Fe2PS5 (Imma) by PBEsol+U => net spin moment 0.03 μB per atom
L11 PtCo by optB86b-vdW (remark: not the ground state) => net spin moment 0.00 μB per atom [experiment: PtCo (CuAu type, P4/mmm): saturation moment per atom = 1 μB (0 K, ordered state)]
MnTe (manganese telluride) (P63/mmc), at 1 GPa by PBEsol => net spin moment 0.00 μB per atom
Sr2TiMnO6 (strontium titanium manganese oxide) (P4/mmm) by RPBE (remark: not the ground state) => net spin moment 0.31 μB per atom
intermetallic CoAl4 (R-3m) by LAK => net spin moment 0.24 μB per atom
Ba4CoFe8O17 (barium cobalt iron oxide) (C2) by PBE+U => net spin moment 0.23 μB per atom
SbFeO3 (R3m), +0.75% uniaxial strain along [0001] by PBE => net spin moment 0.00 μB per atom
Tl2VF5 (thallium vanadium fluoride) (Cmcm) by PBE+U => net spin moment 0.00 μB per atom